First-principles data

* cubic In2O3, interstitial fluorine atom paired with a zirconium substitutional on indium (F_i–Zr_In), charge +1, spin 1/2, on the In site with 6 O at a mean 2.19 Å, about C1 symmetry, nucleus: O with 2 In at 2.13 to 2.33 Å, 1 Zr at 2.14 Å and 1 F at 2.23 Å, with the most spin: DD-PBE0 on HSE06 geometries (remark: a lower, rearranged state exists) isotropic ¹⁷O hyperfine coupling a -51.0 MHz, axial ¹⁷O hyperfine coupling b (A∥ = a + 2b) -126 MHz, quadrupole coupling eQVzz/h of ¹⁷O -12.8 MHz, net spin on the atom (in its Voronoi cell) 0.829 electrons
* amorphous HfO2 with a surface OH density of 6.7 nm⁻², C atom (in C12H33HfN4; bonded to 3 H and C; one of 4 alike) of reacted Hf(NEtMe)4 (turned into C12H33HfN4 (with H from the slab, on O)), adsorption density 0.42 nm⁻²: r2SCAN ΔSCF on r2SCAN+rVV10 geometries (remark: not checked against measurements; one small patch, and a learned potential made the glass; other products may be lower) core-level C 1s binding-energy shift (relative to C bonded to 3 H and C in gaseous Hf(NEtMe)4) -0.75 eV, initial-state part of the C 1s shift (relative to C bonded to 3 H and C in gaseous Hf(NEtMe)4) -0.11 eV, final-state (screening) part of the C 1s shift (relative to C bonded to 3 H and C in gaseous Hf(NEtMe)4) -0.64 eV
* zinc-blende GaP [F-43m], Ru on Ga's site, in its lowest form at each charge: DD-r2SCAN (remark: the spin is unsure; not checked against measurements) relaxation volume (charge -1, Fermi level at the valence band top) -3.2 Å³, relaxation volume (charge -1, Fermi level at the conduction band bottom) -0.4 Å³, slope of the formation energy with tensile biaxial strain in the (001) plane (charge -1, Fermi level at the valence band top) 21 meV/%, slope of the formation energy with tensile strain under uniaxial stress along [110] (charge -1, Fermi level at the valence band top, minimum over orientations) -12 meV/%, slope of the formation energy with tensile strain under uniaxial stress along [110] (charge -1, Fermi level at the valence band top, maximum over orientations) 33 meV/%
* ZnEt2 adsorbed on AlN(0001), with three F for every four top Al atoms, coverage 1.00 per nm², reacted: split into ZnC2H5 (on F) and C2H5 (on Al), 1 Zn-C bond opened: HSE06-D3//r2SCAN+rVV10 (remark: not checked against measurements; the slab has an unscreened polarization field; other products may be lower) reactive adsorption energy from the gas (negative if exothermic) -3.34 eV
* amorphous Si2N2O with NH2, OH and NH surface densities of 1.7, 3.4 and 3.4 nm⁻², respectively, etch step (*N)(*O)2Si(NH2) + HF(g) + HF(g) → (*N)(*O)SiF(NH2) + *OH + HF(g) (HF breaking the Si-O back bond, with a second HF as the proton's relay), attack on the 1.63 Å bond of the Si with pre-reaction bonds to O (1.63, 1.64 Å) and N (1.71, 1.72 Å), in a cell of 1.18 nm²: r2SCAN+rVV10 (remark: not checked against measurements; one patch of a glass that a learned potential made; one site of one small amorphous model; the surface is metastable, as it has a lower form) co-adsorption energy of both molecules before reaction (negative if bound) -1.82 eV, reaction energy (from the separated reactants to the separated products, at the best site found) -0.65 eV
* the gas-phase dissociative ionization e⁻ + SeMe(NHtBu) → Se(NHtBu) + CH3⁺ + 2 e⁻: r2SCAN-D4//ωB97X-D3(BJ) (remark: not checked against measurements) thermochemical threshold energy at 0 K 12.19 eV
* Bi adatom on bare TaC(100): rev-vdW-DF2 (remark: the same calculation in r2SCAN+rVV10 missed its lab check on metal adatoms) adsorption energy from the free atom (negative if bound) -3.043 eV
* α-AlF3 [R-3c], iridium substitutional on aluminum (IrAl): DD-RSH-CAM (remark: this charge state isn't settled) distance from the Ir atom to its nearest neighbour, F (charge -2) 1.97 Å, displacement of the Ir atom from the lattice site (charge -2) 0.32 Å, distance from the Ir atom to its nearest neighbour, F (charge -4) 2.00 Å, displacement of the Ir atom from the lattice site (charge -4) 0.38 Å
* pristine Al(111), F atom (bonded to Mo; F-Mo 1.86 Å; one of 2 alike) of intact adsorbed MoF6, adsorption density 0.91 nm⁻²: r2SCAN on r2SCAN+rVV10 geometries (remark: at best metastable, as a reacted form is lower; a charge-transfer final state, so the main line may lie higher) Bader charge of F (with the core hole, counting its charge) 0.02 e, adsorbate's gain of Bader electrons with the core hole (which overstates the charge transfer) 0.82
* amorphous gallium-zinc oxide (1:1 Ga:Zn), O atom (bonded to 4 Zn; 3.37 Å from the defect) at an O vacancy (charge 0; the missing O was bonded to 1 Ga and 3 Zn; nearest metals Zn at 1.5 Å, Zn at 1.6 Å, Zn at 1.9 Å, Ga at 1.9 Å and Zn at 3.7 Å): HSE06 on r2SCAN geometries (remark: such values missed their lab check; a learned potential made the glass) quadrupole coupling C_Q of ¹⁷O -1.94 MHz
* tetragonal SrTiO3, osmium substitutional on titanium (OsTi), charge -1, spin 1/2, about C4h symmetry, nucleus: Ti with 6 O at 1.90 to 1.99 Å, 3.89 Å from the atom with the most spin, mean of 4 alike: HSE (remark: hardly checked against measurements for such a metal; some of the distortion may be the host's own) principal ⁴⁷Ti hyperfine value (smallest in size) 0.26 MHz, principal ⁴⁷Ti hyperfine value (middle in size) 0.93 MHz, principal ⁴⁷Ti hyperfine value (largest in size) 1.73 MHz, core-polarization part of the isotropic ⁴⁷Ti hyperfine coupling 0.15 MHz
* the gas-phase protolysis RuCl4 + HCOOH → Ru(HCOO)Cl3 + HCl: PBE0-D3(BJ)//ωB97X-D3(BJ) (remark: the same calculation in ωB97M-V missed its lab check on activation energies; the saddle lies below the separated products; a ground state's spin is unsure) activation enthalpy at 298 K (from separated reactants, triplet path) 12.9 kJ/mol
* H loss from SiH3Cl* to form SiH2Cl* and H* on the Si-terminated (111) facet of C54-type TiSi2 already bearing 5.9 I adatoms per nm², supercell area of 1.36 nm²: r2SCAN+rVV10//rev-vdW-DF2 (remark: the same calculation in rev-vdW-DF2 missed its lab check on clean surfaces' barriers; the surface itself rearranges; the layer has a lower arrangement that the search missed; the saddle has no imaginary mode on a rigid slab; the layer rearranges into a higher form than its reference, and a lower one may exist) reverse activation barrier from the separately adsorbed products 0.35 eV
* Mo(110)/m-HfO2(010)/Mo(110) stack with 5.6 extra O atoms per nm², O atom (bonded to 3 Hf at 2.06 to 2.17 Å and 1 Mg at 2.28 Å; bonded to the added Mg; 4.4 Å into the monoclinic HfO2(010) from the electrode's outer plane) at Mg on Hf's site (3.2 Å into the monoclinic HfO2(010) from the electrode's outer plane) in a stack: r2SCAN ΔSCF (remark: atoms' shifts narrowly missed their lab check; one small model of the interface; the oxide's binding energies are probably too high) core-level O 1s binding energy (from the Fermi level, calibrated to one measured line) 530.71 eV
* freestanding (100)-oriented HfO2 thin film 6 cation layers thick, cut from the ferroelectric orthorhombic Pca2_1 phase, spontaneous polarization along c, 1×2 cell, bare surfaces, 1 Hf replaced by Zr per 51 Å² cell, dopants in the outermost cation plane: PBEsol on r2SCAN+rVV10 geometries (remark: not checked against measurements) solution energy (taking up monoclinic ZrO2 and giving off monoclinic HfO2) -0.131 eV per Zr, change on doping in the vacuum-level step (face near the dopants minus far face) -0.05 eV
* rhombohedral LaAlO3 [R-3c], Cu on Al's site, net spin 1 μB at charge +1 and 2 μB at charge 0: HSE mass-weighted displacement ΔQ between the charge states (+1/0) 1.84 amu^½ Å, largest displacement of an atom between the charge states (+1/0) 0.10 Å
* gaseous AsN, name: arsenic mononitride: binary-encounter-Bethe (BEB) theory on Hartree-Fock orbitals with an ωB97M-V threshold (remark: not checked against measurements) total electron-impact ionization cross section at 12 eV 0.237 Å², total electron-impact ionization cross section at 15 eV 1.19 Å²
* hydroxyl-covered wurtzite-type ZnO(0001) bearing 5.6 bridge-bonded OH groups per square nanometer, surface O atom (bonded to H and Zn, and to Zn of the adsorbate; donating an H bond to O; 0.6 Å above the adsorbate-free surface's top heavy atom) beside intact adsorbed ZnEt2, adsorption density 0.92 nm⁻²: r2SCAN on r2SCAN+rVV10 geometries (remark: the slab has an unscreened polarization field; at best metastable, as a reacted form is lower; a bond of the surface opens) Bader charge of O (ground state) -1.30 e, Bader charge of O (with the core hole, counting its charge) -0.82 e
* S in place of one Si atom in the top plane of the Si/Ti-terminated TiSi(210) surface, axes b < c < a: r2SCAN+rVV10 on rescaled rev-vdW-DF2 geometries (remark: the same calculation in rev-vdW-DF2 missed its lab check on pure metals) substitution energy (S taken from gaseous H2S minus H2, Si returned to solid Si) -1.56 eV, segregation energy (from the like site 5.0 Å deep, negative if this site is favored) -1.77 eV
* non-crystalline Rh35Ti65, generated by melt quenching: GGA-PBEsol (remark: a learned potential made the glass) density 7.19 g/cm³
* Mo(110) clean surface, reaction AlMe2(OiPr) → AlMe(OiPr)* + Me* (dissociative adsorption), 1.12 nm² supercell: rev-vdW-DF2//r2SCAN+rVV10 (remark: r2SCAN+rVV10 missed its lab check on barriers; a higher saddle may lie on the way; the saddle covers only a later part of the step; the saddle covers only part of the step) reverse barrier 0.27 eV
* ZnSe (F-43m) at a substitutional Br doping level of 6.9×10²⁰ cm⁻³ (Se-site dopant fraction x = 3.12%), periodically repeated neutral dopants, lattice constants fixed at the undoped r2SCAN values, no SOC: TASK on r2SCAN geometries (remark: not checked against measurements) Fermi level above the conduction band edge (undoped host with as many electrons in rigid bands) 1.035 eV, density of states at the Fermi level (undoped host with as many electrons in rigid bands) 2.1e+21 per eV per cm³
* an extra Ni atom in amorphous GeO2, mean over cells' lowest sites: r2SCAN+rVV10 on r2SCAN geometries (remark: not checked against measurements; a learned potential made the glass; charge or spin leaves the guest in some cells; inside a band) transition level above valence band (0/-1) 4.20 eV
* pristine Ni(111), surface Ni atom (bonded to 9 Ni, and to C and Mo of the adsorbate; 0.1 Å above the adsorbate-free surface's top heavy atom; one of 2 alike) beside reacted Mo(CO)6 (split into C5MoO5 (on Ni) and CO (on Ni)), adsorption density 1.20 nm⁻²: RPBE ΔSCF on r2SCAN+rVV10 geometries (remark: its lab check passed, but had no case like this; its calibration, in a metal, may not carry over; other products may be lower; about the mean of a spin-split line) core-level Ni 2p3/2 binding energy (from the Fermi level, calibrated to one measured line) 851.86 eV
* rearranged bare monoclinic ZrO2(001) after adsorption of 5.6 HBr/nm², removal of one surface atom as ZrBr4(g), 1.07 nm² supercell: HSE06//r2SCAN+rVV10 (remark: not checked against measurements; a rebuilt layer, which a real surface needn't reach; an upper bound) removal energy (at the easiest site found, with any ligands taken from the surface) 2.15 eV
* Rh(PF3) on Si-terminated MnP-type RhSi(011) (cell axes b < a < c) pre-covered with 12.6 Si/nm², supercell area of 1.58 nm²: r2SCAN+rVV10//rev-vdW-DF2 (remark: the same calculation in rev-vdW-DF2 missed its lab check on clean surfaces; the search may have missed a lower arrangement of the layer) formation energy (against Rh(s), HF(g), PH3(g) and H2(g)) -4.31 eV, change in adsorption energy from the clean surface (positive if weaker) -1.47 eV
* F_O in amorphous In-Ga-Zn-O (In:Ga:Zn = 1:2:1), at the oxygen site whose three bonds to gallium measured 1.88, 1.93 and 1.98 Å before defect formation: HSE06 (relaxed in HSE06) (remark: a learned potential made the glass; not checked against measurements; one site in one model) Fermi level, counted upwards from the conduction band minimum, at which the ion takes two electrons and parts into a neutral O vacancy and a distant ion (charge +1) 0.82 eV
* amorphous InGaZnO4 (cooled at 3 K/ps), H atom (neighbours Zn at 1.74 Å (which has 4 O), In at 1.85 Å (4 O); nearest O at 2.42 and 2.50 Å) at an O vacancy with one H 2.4 Å away (charge -1; as H on metal; the missing O was bonded to 2 Ga and 1 Zn; the metals nearest to the vacant site are Zn at 1.4 Å, Ga at 1.4 Å, Ga at 2.0 Å, Zn at 3.4 Å and Zn at 3.7 Å): HSE06 on r2SCAN geometries (remark: such values missed their lab check, which had only other elements; a learned potential made the glass; it may ionize in a larger cell; metals trap two of the electrons, and in HSE06 such forms are almost never as stable as charge +1; the sign means little, as η is near 1) quadrupole coupling C_Q of ²H 0.040 MHz, field-gradient asymmetry η 0.92
* gaseous NbF5(NHMe2)⁻, doublet, anion of: (dimethylamine)pentafluoroniobium: ωB97X-D3(BJ) highest Hirshfeld spin population on one F atom 0.05, Hirshfeld spin population on the dimethylamine ligand 0.03
* GaSb [F-43m], Zn substituting for Ga at the Ga core of a 90° Shockley partial, Burgers vector 1/6⟨112⟩, line along ⟨110⟩, glide plane (111), core structure: glide set, with the double-period reconstruction, one defect per 17.3 Å of line: HSE06 on r2SCAN geometries (remark: not checked against measurements; an electronic state is unsure) most stable charge state (at the core, Fermi level at mid-gap) -1 e, most stable charge state (in the bulk, Fermi level at mid-gap) -1 e
* wurtzite BeO, interstitial platinum atom (Pt_i): G0W0@r2SCAN + r2SCAN relaxation energies (remark: a lower state may be missing; spin-orbit coupling matters here, and is left out; less sure for a partly filled d or f shell; an unsure finite-size correction; the host's gap may be too narrow; not converged with the cell's size; not checked against measurements) transition level above valence band (+4/+3) 2.48 eV, transition level above valence band (+3/+2) 2.85 eV, transition level above valence band (+2/+1) 3.37 eV, transition level above valence band (-2/-4) 9.74 eV
* 4H-SiC, interstitial fluorine atom paired with a chlorine substitutional on carbon (F_i–Cl_C), C(h) site, total magnetization 0 μ_B (q = 0) and 1 μ_B (q = -1), metastable structure at q = 0: DD-r2SCAN mass-weighted displacement ΔQ between the charge states (0/-1) 1.62 amu^½ Å, largest displacement of an atom between the charge states (0/-1) 0.26 Å